| Formula | Symmetry | Functional | Result |
|---|---|---|---|
| Au2InGa2Sn | R3m | r2SCAN+rVV10 | ρ_calc 9.86 g cm⁻³; energy above the lowest-energy combination of other phases 46 meV/atom; cohesive energy (E_coh) 3.46 eV atom⁻¹; density of states at the Fermi level 0.33 per eV per atom |
| Zr6CCl12 | R-3, no. 148 | r2SCAN+rVV10 | ρ_calc 3.82 g cm⁻³; cohesive energy (E_coh) 5.14 eV atom⁻¹ |